α-cristobalite SiO₂(101) with 4.9 F atoms per nm², ligand transfer F* + HBr → Br* + HF, which hands Br to a top Si atom (originally bonded to 3 O and 1 F), 1.63 nm² cell / rev-vdW-DF2//r2SCAN+rVV10 (remark: r2SCAN+rVV10 missed its lab check on barriers) / E(TS) − E(adsorbed state): 1.71 eV / transition state energy with respect to the separated reactants: 1.53 eV / transition-state energy relative to the adsorbed products: 1.13 eV / overall barrier including desorption (largest rise from any state to a later one): 1.71 eV